In5 N3 P2 (No. 160) by DFT-LDA => DOS within ~0.2 eV of EF 0.075 states/eV per atom
Ba2 Cd1 Te3 (No. 62), V_Cd⁰ center, 48-atom cell, chemical potentials of the pure elements by r²SCAN => defect formation energy 2.75 eV
Hf1 Sn1 Zr1 (No. 62), (001) slab, film thickness 13.6 Å by HSE => work function Φ 3.17 eV
Mn1 Te6 Ti2, As_Te center (next to 2 Mn and 1 Ti) in a sheet, 1-in-18 replacement by HISS (remark: doubtful) => spin polarization near the Fermi level 38.96 %, total spin magnetic moment of the cell 9.773 μB
Co1 Ir1 Ta10 (No. 12) by TM => magnetic moment 0.06 μB per atom
Au3 Y1 (No. 59), Ga_Au center (site 1 of 2), 1-in-24 replacement by r²SCAN => substitution energy 0.28 eV
B1 InAs, Sb_In center, 1-in-27 replacement by r²SCAN (remark: doubtful) => substitution energy 0.37 eV
CsScHgF6 (P312) by SevenNet-0+D3(BJ) (machine-learned potential) => bulk modulus B 24 GPa
Co1 Fe1 Pd4 Pt3 (No. 8) by HISS => magnetic moment 0.96 μB per atom
Ir2CoPt (P4mm), (110) surface, 5.7 Å film by vdW-DF-C09 (remark: doubtful: it includes the strain energy of another functional's geometry) => surface energy γ 3.50 J m⁻²
Ag2 Al7 Sr1 Y2 (No. 12) by GGA-PBEsol => DOS within ~0.4 eV of EF 0.415 states/eV per atom
Ba3Zn2P4 (C2/m), (010) surface, 4.3 Å film by r²SCAN+D3(BJ)-ATM => surface energy γ 0.80 J m⁻²